First-principles data

## Sn2GeSi (Pmm2), -1.5% uniaxial strain along [010]
r2SCAN results
density of states within about 0.2 eV of the Fermi level: 0.038 states/eV per atom
energy relative to the unstrained cell: 2.065 meV/atom
uniaxial stress, positive in tension: -1.507 GPa

## Ti₄WRu₃ (I4/mmm)
HSEsol results
density of states within about 0.2 eV of the Fermi level: 0.571 states/eV per atom

## As2O2Se (I4/mmm)
SevenNet-0 (machine-learned potential) results
remark: without LO-TO splitting
highest zone-center phonon: 479 cm-1

## ordered Cs₀.₅Rb₀.₅HS (Pm), (100)-plane biaxial strain: -0.75%
r2SCAN results
volume: 28.9 Å³/atom

## CoPtGeSi (Pmc2₁)
MACE-MPA-0 (machine-learned potential) results
remark: without LO-TO splitting
highest zone-center phonon: 362 cm-1

## Zr4AuAlN2 (P-6m2)
MACE-MPA-0 (machine-learned potential) results
formation energy: -1.09 eV/atom

## GaSF (R3m)
DD-RSH-CAM results
computed band gap: 5.76 eV

## RbK₂AgO₂ (I4/mmm)
PBEsol results
long-wavelength refractive index (mean over directions): 1.872